Computed values

When substitutional sulfur on the oxygen site adjacent to a vacancy on the zinc sublattice (SO–VZn) in ZnO (charge +1, spin 1/2, about C1 symmetry, nucleus: Zn with 4 O at 1.94 to 1.98 Å, 3.57 Å from the atom with the most spin) is calculated with HSE06 (remark: the sign means little, as η is near 1), the ⁶⁷Zn quadrupolar coupling constant CQ is -4.41 MHz and the asymmetry of the EFG tensor is 0.98. When Li on Zn's site next to Sn on Ga's site in InGaZnO4 (space group P2/m) (Ga and Zn ordered in rows, charge +1, spin 1/2, about C1 symmetry, nucleus: Zn with 4 O at 1.92 to 1.97 Å, 2.57 Å from the atom with the most spin) is calculated with PBEsol on HSE06 geometries, the ⁶⁷Zn quadrupolar coupling constant CQ is -7.12 MHz and the integrated spin magnetization in the atom's Voronoi volume is 0.022 electrons. When Zn on Ga's site next to a vacancy of Ga in wurtzite GaN (space group P63mc) (charge -1, spin 3/2, about C1 symmetry, nucleus: Zn with 4 N at 1.97 to 2.04 Å, part of the defect, 1.97 Å from the atom with the most spin) is calculated with PBEsol on HSE06 geometries, the ⁶⁷Zn quadrupolar coupling constant CQ is 11.8 MHz and the integrated spin magnetization in the atom's Voronoi volume is 0.024 electrons. We ran DD-PBE0 on HSE06 geometries on substitutional zinc on the aluminum site adjacent to hydrogen in an interstitial position (Zn_Al–H_i) in α-Al2O3 (charge +1, spin 1/2, about C1 symmetry, nucleus: Zn with 4 O at 1.83 to 2.23 Å and 1 H at 2.03 Å, part of the defect, 2.59 Å from the atom with the most spin) and found that its ⁶⁷Zn quadrupolar coupling constant CQ is 47.3 MHz and its integrated spin magnetization in the atom's Voronoi volume is 0.006 electrons. When substitutional nitrogen on the oxygen site adjacent to substitutional zinc on the tin site (NO–ZnSn) in rutile SnO2 (space group P42/mnm) (charge 0, spin 1/2, about C1 symmetry, nucleus: Zn with 5 O at 1.92 to 2.22 Å, part of the defect, 2.46 Å from the atom with the most spin) is calculated with HSE06, the ⁶⁷Zn quadrupolar coupling constant CQ is 16.9 MHz, the asymmetry of the EFG tensor is 0.50, the integrated spin magnetization in the atom's Voronoi volume is 0.013 electrons, the Ns↑ − Ns↓ in the atom's PAW sphere is -0.003 electrons, the p-orbital spin population in the atom's PAW sphere is -0.003 electrons and the d-orbital spin population in the atom's PAW sphere is 0.015 electrons.